formula  functional  remark  result
gas-phase dissociation Si(OH)2(OEt)⁺ → Si(OH)(OEt)⁺ + OH  ωB97M-V//ωB97X-D3(BJ)  not checked against measurements  dissociation energy at 0 K 5.66 eV
Si-terminated IrSi(011) slab (axes b < a < c) carrying adsorbed SiH3N(CH3)2  detailed balance with unit sticking on rev-vdW-DF2  this method missed its lab check on binding energies; a pose with a barely broken bond is lower; some starts fell apart, so it may be short-lived  desorption rate constant at 200 °C, log10(k/s⁻¹) 2.9; desorption rate constant at 300 °C, log10(k/s⁻¹) 5.5; desorption rate constant at 400 °C, log10(k/s⁻¹) 7.2